First-principles data

r2SCAN+U run on Ni3O7Zn (R-3) finished: elastic constant (C11) = 344 GPa, elastic constant (C12) = 102 GPa, elastic constant (C13) = 64.2 GPa, elastic constant (C33) = 119 GPa, elastic constant (C44) = 15.6 GPa, elastic constant (C14) = -1.5 GPa
r2SCAN run on Al2HfO5 (Cmcm) finished: elastic constant (C44) = 88.3 GPa, elastic constant (C55) = 117 GPa, elastic constant (C66) = 66.9 GPa
r2SCAN run on CaGe2Sr3 (Ibam) finished: elastic constant (C11) = 29.9 GPa, elastic constant (C12) = 22.6 GPa, elastic constant (C13) = 9.9 GPa, elastic constant (C22) = 54.5 GPa, elastic constant (C23) = 23.2 GPa, elastic constant (C33) = 45.7 GPa
r2SCAN+rVV10 run on CaSb2Sc (R-3m) finished: elastic constant (C11) = 74.1 GPa, elastic constant (C12) = 32.3 GPa, elastic constant (C13) = 48.8 GPa, elastic constant (C33) = 66.9 GPa, elastic constant (C44) = 37.2 GPa, elastic constant (C14) = 21.4 GPa
r2SCAN run on Ca3N6Nb2Zr (C2/m) finished: elastic constant (C11) = 402 GPa, elastic constant (C12) = 94.4 GPa, elastic constant (C13) = 95.6 GPa, elastic constant (C22) = 403 GPa, elastic constant (C23) = 96.4 GPa, elastic constant (C33) = 376 GPa
r2SCAN run on As2PSeY4 (P2/m) finished: elastic constant (C44) = 72.4 GPa, elastic constant (C55) = 72.8 GPa, elastic constant (C66) = 59.2 GPa, elastic constant (C15) = -20.5 GPa, elastic constant (C25) = 19.4 GPa, elastic constant (C35) = -0.5 GPa
r2SCAN run on CaF6MgZn (P-31c) finished: elastic constant (C11) = 139 GPa, elastic constant (C12) = 68.4 GPa, elastic constant (C13) = 63.8 GPa, elastic constant (C33) = 94.2 GPa, elastic constant (C44) = 48.4 GPa, elastic constant (C15) = 12.1 GPa
r2SCAN run on Sc6CO2N2 (C2/m) finished: elastic constant (C46) = -11.2 GPa
r2SCAN+rVV10 run on Sr5Pd2Bi5 (C2/m) finished: elastic constant (C44) = 20.2 GPa, elastic constant (C55) = 22.1 GPa, elastic constant (C66) = 27.2 GPa, elastic constant (C15) = 10.9 GPa, elastic constant (C25) = 0.6 GPa, elastic constant (C35) = 6.5 GPa
r2SCAN+rVV10 run on C5H12Br3Cu2N (P-1) finished: elastic constant (C11) = 30.0 GPa, elastic constant (C12) = 13.1 GPa, elastic constant (C13) = 14.7 GPa, elastic constant (C22) = 24.9 GPa, elastic constant (C23) = 9.7 GPa, elastic constant (C33) = 18.0 GPa
r2SCAN run on BaCa2LaRh (P4/mmm) finished: elastic constant (C11) = 41.2 GPa, elastic constant (C12) = 8.8 GPa, elastic constant (C13) = 20.9 GPa, elastic constant (C33) = 71.8 GPa, elastic constant (C44) = 16.8 GPa, elastic constant (C66) = 9.0 GPa
r2SCAN run on Al3MnRh4 (I4/mmm) finished: elastic constant (C11) = 363 GPa, elastic constant (C12) = 120 GPa, elastic constant (C13) = 135 GPa, elastic constant (C33) = 343 GPa, elastic constant (C44) = 122 GPa, elastic constant (C66) = 104 GPa
r2SCAN run on AlMoO6Sb (P-31c) finished: elastic constant (C11) = 390 GPa, elastic constant (C12) = 186 GPa, elastic constant (C13) = 158 GPa, elastic constant (C33) = 302 GPa, elastic constant (C44) = 128 GPa, elastic constant (C15) = -4.2 GPa
r2SCAN+rVV10 run on C5H7AgO2 (P21/c) finished: elastic constant (C46) = -2.9 GPa
r2SCAN run on As4Ca2ScZr (P2/m) finished: elastic constant (C46) = 20.5 GPa
r2SCAN+rVV10 run on BiNO4 (Aem2) finished: elastic constant (C11) = 44.7 GPa, elastic constant (C12) = 33.2 GPa, elastic constant (C13) = 22.6 GPa, elastic constant (C22) = 108 GPa, elastic constant (C23) = 23.4 GPa, elastic constant (C33) = 86.7 GPa
r2SCAN+U run on Cr5O24P6Zn2 (P-1) finished: elastic constant (C24) = 9.9 GPa, elastic constant (C25) = -6.8 GPa, elastic constant (C26) = -12.8 GPa, elastic constant (C34) = -12.6 GPa, elastic constant (C35) = -7.3 GPa, elastic constant (C36) = 3.0 GPa
r2SCAN run on GaO6PtTa (P42nm) finished: elastic constant (C11) = 297 GPa, elastic constant (C12) = 226 GPa, elastic constant (C13) = 173 GPa, elastic constant (C33) = 466 GPa, elastic constant (C44) = 106 GPa, elastic constant (C66) = 213 GPa
r2SCAN run on Al2In5Sc4 (P2/m) finished: elastic constant (C46) = 5.1 GPa
r2SCAN+rVV10 run on AsNi2Te2 (P63/mmc) finished: elastic constant (C11) = 114 GPa, elastic constant (C12) = 72.4 GPa, elastic constant (C13) = 35.2 GPa, elastic constant (C33) = 26.4 GPa, elastic constant (C44) = 13.3 GPa
r2SCAN run on Pr2Re3B6 (C2/c) finished: elastic constant (C11) = 435 GPa, elastic constant (C12) = 144 GPa, elastic constant (C13) = 121 GPa, elastic constant (C22) = 386 GPa, elastic constant (C23) = 138 GPa, elastic constant (C33) = 381 GPa
r2SCAN run on Tutton salt Rb2Cu(SO4)2·6H2O finished: elastic constant (C46) = -0.5 GPa
r2SCAN+rVV10 run on C6H6N4O2 (P-1) finished: elastic constant (C11) = 46.9 GPa, elastic constant (C12) = 5.0 GPa, elastic constant (C13) = 23.9 GPa, elastic constant (C22) = 54.8 GPa, elastic constant (C23) = 12.6 GPa, elastic constant (C33) = 29.8 GPa
r2SCAN run on Ge2O9Sr3Ti (P-3m1) finished: elastic constant (C11) = 376 GPa, elastic constant (C12) = 108 GPa, elastic constant (C13) = 94.6 GPa, elastic constant (C33) = 389 GPa, elastic constant (C44) = 121 GPa, elastic constant (C14) = 19.1 GPa